MS-B86bl gives GaAlAg<sub>2</sub>Se<sub>4</sub> (Pc) (remark: doubtful: it includes the strain energy of another functional's geometry) an energy relative to the composition-weighted average of AgAlSe<sub>2</sub> and AgGaSe<sub>2</sub> in their Pna21 forms of 1.533 meV per atom.